Calculated properties

RbBaP (No. 216) by RPA@r2SCAN -> enthalpy of formation -0.76 eV per atom